Calculated properties

formula; space group; case; functional; result; measured
4Hb-tantalum disulfide; P6_3/mmc; +0.5% biaxial strain in the (0001) plane; r2SCAN+D3(BJ); "a-axis length 3.359 Å; c-axis length 23.76 Å; volumetric mass density 7.013 g/cm³; nearest-neighbor distance averaged over all atoms 2.469 Å; minimum distance from S to its nearest neighbors 2.463 Å; maximum first-shell S–neighbour separation r_max 2.475 Å"; "unstrained TaS2 (4Hb, P63/mmc): a = 3.332, c = 23.62 Å; unstrained TaS2 (hexagonal, P63/mmc): density 6.86 g/cm³"
trigonal H2Zn2O3; P-3m1; -; rev-vdW-DF2; "a-axis length 3.136 Å; c-axis length 7.271 Å; volumetric mass density 4.847 g/cm³; nearest-neighbor distance averaged over all atoms 1.469 Å"; -
monoclinic LuBiO4; P2_1/c; -; HSE06; "a-axis length 7.703 Å; b-axis lattice constant 5.377 Å; c-axis length 7.662 Å; volumetric mass density 9.449 g/cm³; nearest-neighbor distance averaged over all atoms 2.085 Å; angle β between the conventional lattice vectors a and c 97.19 deg"; -
CuSnO2; C2/m; -1.5% biaxial strain in the (010) plane; r2SCAN+D3(BJ); "a-axis length 10.55 Å; b-axis lattice constant 5.238 Å; c-axis length 5.422 Å; volumetric mass density 5.538 g/cm³; nearest-neighbor distance averaged over all atoms 1.998 Å; minimum distance from O to its nearest neighbors 1.929 Å"; -
C6H5BrN2; P-1; at 4 GPa; HSE06+D3; "a-axis length 5.684 Å; b-axis lattice constant 7.337 Å; c-axis length 7.811 Å; volumetric mass density 2.193 g/cm³; nearest-neighbor distance averaged over all atoms 1.180 Å"; -
kesterite CZTS; -; -; HSE06; "a-axis length 5.448 Å; c-axis length 10.87 Å; volumetric mass density 4.523 g/cm³; nearest-neighbor distance averaged over all atoms 2.343 Å; minimum distance from Zn to its nearest neighbors 2.351 Å; maximum first-shell Zn–neighbour separation r_max 2.351 Å"; a = 5.455, c = 10.85 Å, density 4.547 g/cm³ (kesterite, powder, X-ray density, X-ray diffraction)
tetragonal Ru2CoNiAl4; P4/mmm; P4/mmm order with 33% unlike pairs; r2SCAN; "a-axis length 4.163 Å; c-axis length 5.754 Å; volumetric mass density 7.122 g/cm³; nearest-neighbor distance averaged over all atoms 2.525 Å"; -
monoclinic PtAuAg10; Cm; +1.6% uniaxial strain along [010]; r2SCAN; "a-axis length 5.727 Å; b-axis lattice constant 9.646 Å; c-axis length 7.625 Å; volumetric mass density 11.80 g/cm³; nearest-neighbor distance averaged over all atoms 2.856 Å; minimum distance from Au to its nearest neighbors 2.864 Å"; -
Cd4Hg2S5Se; P3m1; -; r2SCAN; "a-axis length 4.209 Å; c-axis length 20.56 Å; volumetric mass density 5.737 g/cm³; nearest-neighbor distance averaged over all atoms 2.567 Å"; -
Ir3Co4; Immm; -; PBEsol; "a-axis length 2.606 Å; b-axis lattice constant 3.544 Å; c-axis length 18.02 Å; volumetric mass density 16.20 g/cm³; nearest-neighbor distance averaged over all atoms 2.529 Å; minimum distance from Co to its nearest neighbors 2.511 Å"; -
orthorhombic InAl2N3; Amm2; -; HSE06; "a-axis length 4.502 Å; b-axis lattice constant 3.417 Å; c-axis length 18.00 Å; volumetric mass density 5.056 g/cm³; nearest-neighbor distance averaged over all atoms 1.956 Å"; -
trigonal Sn5Si10C; P3m1; -; r2SCAN; "a-axis length 3.969 Å; c-axis length 26.74 Å; volumetric mass density 4.035 g/cm³; nearest-neighbor distance averaged over all atoms 2.384 Å"; -